Calculated properties

hexagonal La2O3 in P-3m1, Bi on La's site, net spin 0 μB at charge 0 and 1 μB at charge -1, in a metastable form at charge 0 | r²SCAN (remark: one charge is never the lowest (negative U); such values missed their lab check) | reorganisation energy λ for q = 0, starting at the q = -1 equilibrium geometry 1.31 eV | Huang–Rhys factor S for relaxation in charge state 0 from the geometry of charge state -1 55 | ħω_eff, charge state q = 0, along the 0/-1 configuration coordinate 20 meV | ħω_eff, charge state q = -1, along the 0/-1 configuration coordinate 20 meV
F diffusion along the coincidence interface of Cu(111) with bcc Ta(110), coincidence lattice with 14:10 surface cells, θ = 10.2°, ε(Ta) = 3.1%, -2.7% | RPBE (remark: the same calculation in r2SCAN missed its lab check; an idealized interface) | ΔE for moving the solute from its most stable bulk Cu site to the segregation site (negative = downhill) -1.48 eV
the reaction Ir(MeCp)(cod)* → Ir(cyclo[CCH2CH2CHCHCH2CH2CH])(MeCp)* + H* on Ir(211) precovered with 7.7 NH per nm², 1.82 nm² cell, cod: 1,5-cyclooctadiene | rev-vdW-DF2 (remark: this method missed its lab check on clean surfaces' barriers; DFT didn't follow the whole path) | activation energy (Ea) relative to the adsorbed reactant state 0.88 eV
zinc-blende GaAs in F-43m, B on Ga's site next to Cu on Ga's site, charge 0, atom: B with 4 As at 2.13 to 2.18 Å, part of the defect | r2SCAN ΔSCF (remark: such values missed their lab check, which had only other elements; the ground state's spin is unsure; one k-point can split like atoms by about 0.3 eV; less sure, as charge may have moved towards the hole) | B 1s core-level shift with respect to B_Ga in the 0 charge state -0.22 eV | final-state contribution to the B 1s core-level shift relative to B on the Ga site in charge state 0 -0.01 eV
AlH(CH3)2Cl* + NiCl* -> Al(CH3)2Cl* + NiHCl* on Al-terminated Ni2Al3 (10-11) | harmonic transition-state theory on r2SCAN+rVV10//rev-vdW-DF2 (remark: the same calculation in rev-vdW-DF2 missed its lab check on barriers; no saddle was found on the path) | 200 °C forward rate constant per site at unit coverages, log10(k/s⁻¹) 9.8 | 300 °C forward rate constant per site at unit coverages, log10(k/s⁻¹) 10.4 | 400 °C forward rate constant per site at unit coverages, log10(k/s⁻¹) 10.9 | log10 of the reverse reaction rate per site in s⁻¹ at unit coverages and 300 °C 10.5
the third intermediate in the aqueous cleavage of the Si-N bond of Si(OSiH3)(NH2)2-NHSiH3 (a cluster model of silicon oxynitride) by H3PO4 with H3O⁺, 3 further explicit waters, etchant at 1 mol/L, its parts already together, associative path; at this point: adduct | ωB97M-V/SMD//B3LYP-D4 | Si-N WBO (bond to leaving group) 0.68 | intrinsic atomic orbital partial charge on the central silicon atom 1.74 e | q_IAO(leaving N) -1.19 e
bare Ru(0001), surface Ru atom (bonded to 9 Ru, and to O of the adsorbate; 0.1 Å above the adsorbate-free surface's top heavy atom; one of 2 alike) beside intact adsorbed 2,2,6,6-tetramethyl-3,5-heptanedione (enol), coverage 0.63 per nm² | r2SCAN on r2SCAN+rVV10 geometries | Q_Bader of Ru (ground state) 0.11 e | Bader charge on Ru in the core-hole state, including the charge of the hole -0.17 e | peak-to-peak variation of the initial-state ruthenium 3d5/2 shift among like atoms 0.16 eV
Rh (elemental rhodium) in Fm-3m, #225, F-O complex (off-center substitutional F at the Rh site, interstitial O), supercell of 108 sites, pair distance 3.93 Å, 1 shared host neighbour, F with 1 and O with 4 neighbouring Rh | RPBE on rescaled r2SCAN geometries (remark: not checked against measurements; may include binding to the vacancy beside F; the interaction reaches far, so further shells and periodic images may matter) | Eb (positive if bound) 0.324 eV